r2SCAN+D4 gives As2Te3 in P2_1/c, No. 14 a mean surface energy of the equilibrium morphology of 0.25 J/m², a percentage of total facet area from the dominant form in the equilibrium morphology of 48 %, a Wulff shape flatness of 1.67, an elongation of the crystal's equilibrium form of 1.28, a Wulff crystal sphericity of 0.80 and a formation energy ΔEf for a 5 nm crystallite of 0.091 eV per atom.

r2SCAN+rVV10 predicts that inverse perovskite La3SnN has a mean surface energy of the equilibrium morphology of 1.05 J/m², a percentage of total facet area from the dominant form in the equilibrium morphology of 39 %, a Wulff shape flatness of 1, an elongation of the crystal's equilibrium form of 1, a Wulff crystal sphericity of 0.96 and a formation energy ΔEf for a 5 nm crystallite of -0.969 eV per atom.

r2SCAN+rVV10 gives Na2Sr3NdCuZn4Si5 in R3m a mean surface energy of the equilibrium morphology of 0.51 J/m², a percentage of total facet area from the dominant form in the equilibrium morphology of 70 %, a Wulff shape flatness of 4.3, an elongation of the crystal's equilibrium form of 1, a Wulff crystal sphericity of 0.65 and a formation energy ΔEf for a 5 nm crystallite of -0.300 eV per atom.

PBEsol gives Li4CaW3O12 in P2/c, No. 13 a mean surface energy of the equilibrium morphology of 0.40 J/m², a percentage of total facet area from the dominant form in the equilibrium morphology of 63 %, a Wulff shape flatness of 1.96, an elongation of the crystal's equilibrium form of 1.14, a Wulff crystal sphericity of 0.80 and a formation energy ΔEf for a 5 nm crystallite of -2.353 eV per atom.